In4AlP2As3 (Cm) by DFT-PBEsol => hole effective mass (harmonic mean over directions) 0.072 m0